a calculation of effective masses (r²SCAN on HSE06's structure, without spin-orbit coupling) gives rutile-type CaBr<sub>2</sub> (space group P4<sub>2</sub>/mnm, #136) an energy of the lowest opposite-spin conduction state above the conduction band minimum of 0.00 eV, an interband spacing to the next-higher band at the electron band edge of 0.20 eV, a smallest energy separation to the next band among states near the valence band maximum of 0.23 eV, a smallest principal effective mass of holes of 1.72 mₑ, a m<sub>h</sub>* along the heaviest direction of 2.28 mₑ and an energy separation between the VBM and the opposite-spin valence band edge of 0.00 eV.
a calculation of effective masses (r²SCAN on HSE06's structure, without spin-orbit coupling) gives PbHf3O8 (space group P-4m2) an energy of the lowest opposite-spin conduction state above the conduction band minimum of 0.00 eV, an interband spacing to the next-higher band at the electron band edge of 2.78 eV, a smallest energy separation to the next band among states near the valence band maximum of 0.03 eV, a smallest principal effective mass of holes of 1.74 mₑ, a m<sub>h</sub>* along the heaviest direction of 8.56 mₑ and an energy separation between the VBM and the opposite-spin valence band edge of 0.00 eV.
a calculation of effective masses (r²SCAN on HSE06's structure, without spin-orbit coupling) predicts that Cs<sub>2</sub>Zn<sub>3</sub>Se<sub>4</sub> (space group Ibam, #72) has an energy of the lowest opposite-spin conduction state above the conduction band minimum of 0.00 eV, an interband spacing to the next-higher band at the electron band edge of 0.73 eV, a smallest energy separation to the next band among states near the valence band maximum of 0.00 eV, a smallest principal effective mass of holes of 1.86 mₑ, a m<sub>h</sub>* along the heaviest direction of 2.90 mₑ and an energy separation between the VBM and the opposite-spin valence band edge of 0.00 eV.